Simulation summary

B3LYP run on ScSI (Pmmn) (remark: it relaxed far from the starting structure) finished: E_f = -1.93 eV atom⁻¹
revPBE run on zirconium nickel tin half-Heusler finished: E_f = -0.67 eV atom⁻¹
r²SCAN+D3 run on orthorhombic VIr finished: E_f = -0.61 eV atom⁻¹
r2SCAN meta-GGA run on niggliite (PtSn) finished: E_f = -0.61 eV atom⁻¹; vs measured: formation enthalpy -117 kJ/mol, or -0.607 eV/atom (NiAs type, 298 K)